Computed values

elementary step CCHC* + * → CHC* + C* on Rh(211) | r2SCAN+rVV10//rev-vdW-DF2 (remark: not checked against measurements; the slab's lower magnetic state isn't used) | ΔE_rxn (species adsorbed separately): -1.07 eV
amorphous Al2O3 with 7.2×10¹⁴ OH/cm², reaction PhCOOH → C7H5O2* + H* (by O-H scission; PhCOOH = benzoic acid), simulation cell cross-section 1.11 nm² | r2SCAN+rVV10 (remark: not checked against measurements; one patch of a glass that a learned potential made; other bonds change too; the slab has a lower form) | E(adsorbed products) − E(separated reactants), with the surface annealed: -1.73 eV
amorphous SiCN:H with a hydrogen content of 21 at.% (simulation cell Si46N32C26H28), reaction Si-C + NH3 → Si-NH2 + H-C of one molecule with one Si-C bond, site selected as typical, Si–C distance 1.9 Å, first shell of 2 N and 2 C for the attacked Si, 2 H and 2 Si for the leaving C, Si–C–neighbor angles 107°, 110°, 112° | r2SCAN on r2SCAN+rVV10 geometries (remark: the same calculation in r2SCAN+rVV10 missed its lab check on reaction energies; the glass is a bond-switching model; this glass's gap and easiest reactions may be those of defects) | reaction energy ΔE referenced to the isolated molecule and the bare glass, negative if favorable: 0.68 eV
bare (100) face of TiN, reaction Mo(cht)(CO)3 → C10H7MoO3* + H* (by C-H scission, on the surface's metal atoms; Mo(cht)(CO)3 = tricarbonyl(cycloheptatriene)molybdenum) at a full inhibitor layer of butanal (bound by butanal → C4H7O* + ½ H2; 5.6 per nm²), simulation cell cross-section 1.78 nm² | optB88-vdW//r2SCAN+rVV10 (remark: not checked against measurements; a product has no bond to the surface, and might desorb; its electronic state is in doubt) | E(adsorbed products) − E(separated reactants): 1.62 eV